Calculated properties

Formula, Space group, System, Method, Result
Ba2BiTaO6, C2/m, "Ru substituting for Ta, 1 in 4", r2SCAN meta-GGA, ΔE_sub 7.22 eV
Zr2Pt2GaAl, P-6m2, -, HSE06 hybrid DFT, density of states within about 0.4 eV of the Fermi energy 0.536 states/eV per atom
Ba3Sc2TaO9, P-3m1, "neutral interstitial Ta, vs. pure elements, 30 atoms/cell", DFT (PBEsol), E_f 1.11 eV
pyrite-type RuO2, -, -, DFT-LDA, density of states within about 0.4 eV of the Fermi energy 0.550 states/eV per atom